Calculated properties

We ran LAK on TiVN (No. 65) (remark: doubtful: it includes the strain energy of another functional's geometry) and found that its mixing energy relative to Ti2N and V2N in the P42/mnm structure is -1.013 meV/atom.